Calculated properties

amorphous indium gallium zinc oxide with an atomic ratio of In:Ga:Zn = 5:1:6, In atom (neighbours O at 2.13, 2.14, 2.16, 2.19, 2.31 and 2.35 Å; nearest metal Zn at 3.00 Å; 5.01 Å from the defect) at an O vacancy holding one H (charge 0; as H on metal; the missing O was bonded to 2 In and 2 Zn; nearest metals In at 1.7 Å, In at 2.1 Å, Zn at 2.5 Å, Zn at 2.7 Å and Zn at 2.9 Å) by r2SCAN (remark: a learned potential made the glass; it may ionize in a larger cell; this form is never the stable one in HSE06) -> net s spin on the atom (in its PAW sphere) 0.002 electrons, net p spin on the atom (in its PAW sphere) 0.001 electrons, net d spin on the atom (in its PAW sphere) 0.001 electrons
alpha-Al2O3 [R-3c, rhombohedral], La–Zr complex (La_{Al}–Zr_{Al}), charge -1, spin 1, about C1 symmetry, nucleus: Al with 6 O at 1.85 to 2.01 Å, 3.47 Å from the atom with the most spin by r2SCAN on HSE06 geometries (remark: the isotropic part lacks core polarization) -> isotropic ²⁷Al hyperfine coupling a 8.36 MHz, axial ²⁷Al hyperfine coupling b (A∥ = a + 2b) 0.63 MHz
gaseous Al(SiH3)Cl, name: chloro(silyl)aluminium by G0W0@ωB97X-D3(BJ)//ωB97X-D3(BJ) (remark: not checked against measurements) -> binding energy of occupied level 1 (counted from the highest, with levels of like energy grouped) 7.9 eV, binding energy of occupied level 2 (counted from the highest, with levels of like energy grouped) 10.5 eV, binding energy of occupied level 3 (counted from the highest, with levels of like energy grouped) 11.2 eV, binding energy of occupied level 4 (counted from the highest, with levels of like energy grouped) 12.0 eV, binding energy of occupied level 5 (counted from the highest, with levels of like energy grouped) 12.8 eV, binding energy of occupied level 6 (counted from the highest, with levels of like energy grouped) 14.1 eV
amorphous SiO2 with a free OH density of 1.4 nm⁻², etch step (*O)2SiF2 + HF(g) → (*O)SiF3 + *OH (HF breaking the Si-O back bond, with a neighbouring group of the surface as the proton's relay; once the site has reacted with 1 HF), at the Si atom initially bonded to two F (1.58, 1.58 Å) and two O (1.59, 1.60 Å), 1.60 Å bond cleaved, 1.45 nm² surface cell by rev-vdW-DF2//r2SCAN+rVV10 (remark: r2SCAN+rVV10 missed its lab check on barriers; in some methods the barrier is that of a needless saddle; one patch of a glass that a learned potential made; one site of one small amorphous model; other bonds change too; the surface is metastable, as it has a lower form) -> activation barrier (from the adsorbed state) 1.31 eV, overall barrier (largest rise from any state to a later one) 1.31 eV
monoclinic HfO2, C–Sc complex (C_{O}–Sc_{Hf}), charge +1, spin 1, on the O site with 3 Hf at a mean 2.08 Å, about C1 symmetry, nucleus: O with 3 Hf at 2.05 to 2.12 Å, 2.74 Å from the atom with the most spin by r2SCAN on HSE06 geometries (remark: the ground state is unsure; in a test radical the isotropic part was over 25% off the all-electron value) -> isotropic ¹⁷O hyperfine coupling a -9.14 MHz, axial ¹⁷O hyperfine coupling b (A∥ = a + 2b) -4.13 MHz
Ga-Zn-O in the amorphous phase (Ga:Zn at. ratio 5:1), Ga atom (neighbours O at 1.85, 1.85, 1.86 and 1.92 Å; nearest metal Ga at 2.81 Å; 1.89 Å from the defect) at an O vacancy (charge +2; the missing O was bonded to 3 Ga; nearest metals Ga at 1.9 Å, Ga at 2.6 Å, Ga at 2.8 Å, Ga at 3.0 Å and Ga at 3.0 Å) by r2SCAN (remark: such values missed their lab check; a learned potential made the glass; includes a lasting rearrangement of the glass) -> quadrupole coupling C_Q of ⁷¹Ga 23.0 MHz, field-gradient asymmetry η 0.70
wurtzite AlN [P63mc], Si on Al's site next to Zr on Al's site, charge +1, spin 1/2, about C1 symmetry, nucleus: Al with 4 N at 1.88 to 1.90 Å, 3.28 Å from the atom with the most spin by HSE06 (remark: the isotropic part lacks core polarization) -> principal ²⁷Al hyperfine value (smallest in size) 7.46 MHz, principal ²⁷Al hyperfine value (middle in size) 8.33 MHz, principal ²⁷Al hyperfine value (largest in size) 11.0 MHz
(Y + Mo)-doped rutile TiO2 (16-f.u. cell, Ti sites substituted with 2 Y and 1 Mo), lowest-energy configuration found, zero stress, space group P1 by r2SCAN+rVV10 (remark: not checked against measurements; the rutile cell is partly reconstructed; the rutile cell can't hold a distortion that may lower it) -> effective coordination number of Y 6, largest displacement of Y from its ideal site 0.32 Å, mean bond length of Mo 1.878 Å, shortest bond of Mo 1.799 Å, effective coordination number of Mo 5.3, largest displacement of Mo from its ideal site 0.16 Å
monoclinic ZrO2 [P21/c], Sc on Zr's site next to a vacancy of O, charge 0, spin 1/2, on the O site with 3 Zr at a mean 2.09 Å, about C1 symmetry, nucleus: Zr with 6 O at 2.04 to 2.26 Å, with the most spin by PBEsol on HSE06 geometries (remark: hardly checked against measurements for such a metal; much of the isotropic part may be the PAW potential's error; the isotropic part is numerically unsure by about 3 MHz; the orbital term is left out, and may be large; the isotropic part lacks core polarization) -> isotropic ⁹¹Zr hyperfine coupling a -87.6 MHz
hexagonal La2O3, F–Ge complex (F_{O}–Ge_{La}), charge -1, spin 1/2, on the O site with 4 La at a mean 2.39 Å, about C1 symmetry, nucleus: O with 1 Ge at 1.99 Å and 5 La at 2.63 to 2.96 Å, 1.99 Å from the atom with the most spin by HSE06 (remark: this charge is never the stable one) -> principal ¹⁷O hyperfine value (smallest in size) 2.18 MHz, principal ¹⁷O hyperfine value (middle in size) 2.45 MHz, principal ¹⁷O hyperfine value (largest in size) -18.0 MHz, core-polarization part of the isotropic ¹⁷O hyperfine coupling 4.90 MHz
HfSiO4 [I41/amd, tetragonal], B–Y complex (B_{Si}–Y_{Hf}), charge 0, atom: Y with 8 O at 2.18 to 2.64 Å, part of the defect by r2SCAN -> Bader charge of Y (ground state) 2.29 e
wurtzite GaN [P63mc, hexagonal], Al in an interstitial position (Al_{i}), defect charge of +1 by r2SCAN -> distance from Al to N (the 3 nearest N) 1.92 Å, stretching force constant between Al and N (the 3 nearest N) 7.7 eV/Å², distance from Al to N (the 4th nearest N) 2.01 Å, stretching force constant between Al and N (the 4th nearest N) 2.2 eV/Å², distance from Al to Ga (the nearest Ga) 2.21 Å, stretching force constant between Al and Ga (the nearest Ga) 14.6 eV/Å²
reaction Co(tmeda)Cl2* → Co(tmeda)Cl* + Cl* on Co/Si-terminated CoSi(100) precovered with 10.2 H per nm², 1.56 nm² cell, tmeda: tetramethylethylenediamine by optB88-vdW//rev-vdW-DF2 (remark: the same calculation in rev-vdW-DF2 missed its lab check on clean surfaces' barriers; the clean surface was searched harder than the layer; it binds differently on the clean surface) -> energy of the transition state less that on the clean surface, both relative to the gas 2.19 eV
reaction Rh(EtCp)(chd)* → Rh(EtCp)* + chd* on Rh(211) precovered with 7.9 NH per nm², 1.78 nm² cell, chd: 1,3-cyclohexadiene by RPBE//rev-vdW-DF2 (remark: the reactant is unbound in this method, so this means little) -> activation barrier from the adsorbed reactant 2.76 eV
B-doped rock-salt MgO (2 B replacing Mg, 1 Mg vacancy, 16 formula units), lowest arrangement found, stress-free, space group Fmm2, pseudocubic axes a ≤ b ≤ c by PBEsol (remark: not checked against measurements; includes local shifts around the defects) -> mean polar displacement of Mg along a 0.000 Å, mean polar displacement of Mg along b 0.000 Å, mean polar displacement of Mg along c 0.117 Å, ionic polarization from formal charges 32.5 μC/cm²
Si(100)-(2×1):F with one F on each dimer atom, etch step (*Ge)(*Si)SiF2 + F(g) → (*Ge)SiF3 + *Si• (F• breaking the Si-Si back bond; once the site has reacted with 1 F2; Ge in place of one of the site's Si neighbours), 1.18 nm² surface cell by r2SCAN+rVV10 (remark: not checked against measurements; the path was followed in a higher electronic state) -> reaction energy (from the separated reactants to the product) -4.10 eV
clean Cr2O3(01-12) slab, reaction Cr(CH3COO)3* + 3 H* (on O) → Cr vacancy holding 3 H + Cr(CH3COO)3(g) at a top Cr atom (originally bonded to 5 O), 1.32 nm² surface cell by rev-vdW-DF2//r2SCAN+rVV10 (remark: not checked against measurements; a state may be metastable; the last uptake includes an O atom's return to its site) -> desorption energy of the etch product 5.15 eV
amorphous In-Ga-Zn oxide (In:Ga:Zn = 1:1:4), O atom (bonded to 1 Ga and 2 Zn; 1.90 Å from the defect) at interstitial H (charge -1; as a hydroxyl; nearest metals Ga at 2.5 Å, Zn at 2.6 Å, Zn at 2.6 Å, Zn at 2.9 Å and Ga at 2.9 Å) by r2SCAN (remark: not checked against measurements; a learned potential made the glass; it may ionize in a larger cell; metals trap two of the electrons, and in HSE06 such forms are almost never as stable as charge +1; without the cell's charged background, about 0.2 eV higher per unit of positive charge; with the core hole its sign may differ) -> initial-state O 1s binding-energy shift (relative to its element's mean in the defect-free film) -0.26 eV, initial-state O 1s binding-energy shift (relative to the same atom without the defect) 0.22 eV
W(CH3) adsorbed on Si-terminated tetragonal WSi2(112) precovered with 14.5 Si per nm², 1.24 nm² cell by RPBE//rev-vdW-DF2 (remark: the same calculation in rev-vdW-DF2 missed its lab check on clean surfaces; the surface itself rearranges; the search may have missed a lower arrangement of the layer) -> formation energy (against W(s), CH4(g) and H2(g)) 1.36 eV, change in adsorption energy from the clean surface (positive if weaker) 0.31 eV
non-polar orthorhombic (Pbcn) HfO2 with N on 3.12% of the anion sites and F on 3.12% of the anion sites, stress-free, Hf32O60N2F2 cell by r2SCAN+rVV10 (remark: not checked against measurements) -> energy relative to the polar Pca21 phase 87.3 meV per formula unit
F2 on the hydroxylated (111) surface of cubic bixbyite In2O3, 3.4 bridging OH nm⁻², coverage 0.56 per nm², reacted: split into 2 × F (on In), 1 F-F bond opened by RPBE-D3//r2SCAN+rVV10 (remark: not checked against measurements; other products may be lower) -> reactive adsorption energy from the gas (negative if exothermic) -3.09 eV
gas-phase proton-transfer reaction Rh(CH2CHCH2)(CO)2 + CH3CH2OH → Rh(CH3CH2O)(CO)2 + CH3CHCH2 by r2SCAN-D4//ωB97X-D3(BJ) (remark: the same calculation in ωB97M-V missed its lab check on transition metals' reaction enthalpies) -> reaction enthalpy at 298 K 69.9 kJ/mol
Ge(100)-(2×1) with 0.5 ML SH and 0.5 ML H (one of each on every dimer, SH all on one side of the row), band of the Ge-S stretch of SH bonded to Ge (3 modes per cell) at the reacting site before the step S-H* + Hf(NMe2)4 → S-Hf(NMe2)3* + HNMe2, cell area 1.3 nm² by r2SCAN+rVV10 -> harmonic wavenumber (intensity-weighted mean) 377 cm-1, harmonic wavenumber with D in place of H 373 cm-1
F⁻-mediated splitting of Al(NH2)2(NH3)-NHAl(NH2)2(NH3) (AlN model cluster) at its Al–N bond under aqueous conditions, 3 additional explicit water molecules, 1 M etchant, pathway in which the metal first binds the incoming group by ωB97M-V/SMD//B3LYP-D4 (remark: this method missed its lab check; the metal has fewer neighbors than in many solids, so may react far more easily than its film; the metal may hold too few waters; ωB97M-V's barriers on metals are below measured ones; forms with a further bridge, which can be much lower, were left out) -> Gibbs energy barrier at 25 °C (largest rise from the reactants or any minimum reached first) 63.2 kJ/mol, log10 of the Eyring rate per bond in s⁻¹ (25 °C, 1 mol/L of etchant) 1.7